First-principles data

We ran r2SCAN meta-GGA on Mo2Ru2CN3 [P3m1, #156] (4 GPa) and found that its electronic density of states near the Fermi level (within about 0.2 eV) is 0.791 states/eV per atom. When Cd3BN3 [P4/mmm, #123] (uniaxially strained by +2% along [100]) is calculated with WC, the electronic density of states near the Fermi level (within about 0.2 eV) is 0.086 states/eV per atom, the strain energy is 2.430 meV/atom and the longitudinal stress in uniaxial tension (+) or compression (−) is 3.004 GPa.